Calculated properties

rVV10 predicts that TaMo2S5Se (P3m1, #156) has a mean atomic volume of 19 Å^3/atom.

PET-MAD-S 1.6 (machine-learned potential) gives Fr2Na3I2Br3 (C2/m) (remark: without LO-TO splitting) a top zone-centre optical mode of 169 cm⁻¹.

DFT-r2SCAN predicts that CaNbP (P4/nmm, #129) has a density of electronic states g(E) within roughly 0.2 eV on either side of the Fermi level of 0.741 states/eV per atom, an unscreened plasma energy averaged over polarisation directions of 3.242 eV, a ħω_p,ab of 3.595 eV, an ωp ∥ c of 2.385 eV, a ⟨ρλ⟩ (orientational average) of 18.38 10⁻¹⁶ Ω m² and a product of resistivity and electron mean free path in the ab plane of 16.24 10⁻¹⁶ Ω m².

PBE0 predicts that BeHg4Se5 (I-4, #82) has a calculated direct band gap of 1.160 eV.

DFT-HSE06 predicts that Ti4CdC2P (P-6m2, #187) (on the lattice of Ti4InC2P) has a density of electronic states g(E) within roughly 0.2 eV on either side of the Fermi level of 0.425 states/eV per atom.

DFT-PBEsol predicts that ordered Cs0.75Rb0.25Br (Cmmm, #65) (+1% uniaxial strain along [001]) has a static dielectric constant κ of 6.

DFT-HSE06 predicts that CsSnH2Br (Cm) has a calculated direct band gap of 2.914 eV, a directional harmonic mean hole mass ⟨1/mh*⟩⁻¹ of 0.792 m_e, a modulus of rigidity (Hill average) of 3.57 GPa, an E_Hill of 9.42 GPa, a Poisson's ratio from the Hill-averaged bulk and shear moduli of 0.318 and a longitudinal sound velocity vl (polycrystalline) of 1.929 km s⁻¹.

DFT-r2SCAN gives K3Ag3AsP (R3m, #160) a directional harmonic mean hole mass ⟨1/mh*⟩⁻¹ of 0.597 m_e, a frequency of the highest optical mode at Γ in the computed cell of 309.0 cm⁻¹ and an energy relative to the composition-weighted average of K3Ag3P2 and K3Ag3As2 in their R-3m forms of 0.891 meV per atom.

DFT-HSE06 gives PdNiAs (P-62m, #189) a calculated energy band gap of 0.0 eV.

B1WC predicts that Ba3OS2 (P-3m1, #164) has a calculated direct band gap of 3.166 eV.

PET-MAD-S 1.6 (machine-learned potential) gives BaSrPdGa (R3m, #160) a modulus of rigidity (Hill average) of 9.49 GPa, an E_Hill of 25.12 GPa, an elastic constant C11 of 49.29 GPa, an elastic constant C12 of 25.95 GPa, an elastic constant C13 of 11.21 GPa and an elastic constant C33 of 30.21 GPa.

DFT-r2SCAN predicts that Sr2AuBiO6 (C2/m, #12) has a lowest zone-center optical phonon frequency (negative if imaginary) of 80.06 cm⁻¹, an ε∞ (isotropic average) of 4.952 and a directionally averaged long-wavelength refractive index of 2.225.